Simulation summary

Compound; Symmetry; Method; Result
Ca2BiF7; I4/mmm; HSE; "computed smallest direct gap 6.40 eV; theoretical density 5.49 g/cc; energy relative to the most stable decomposition products 103 meV/atom"
triclinic Sr2C3ON4(CO3); P1; HSE; computed smallest direct gap 3.56 eV
LiOsO4; C2/m; r2SCAN+rVV10; computed smallest direct gap 1.30 eV
monoclinic NbS2ICl; Cm; HSE; computed smallest direct gap 2.38 eV
Cs3BiSb6; R3c; HSE; computed smallest direct gap 1.71 eV
PbFCl-type calcium fluorobromide; -; HSE; computed smallest direct gap 6.49 eV
tetragonal RbScTa2O7; I-4m2; HSE; computed smallest direct gap 4.29 eV
trigonal Li5MnO6; P-3; r2SCAN+U; computed smallest direct gap 2.21 eV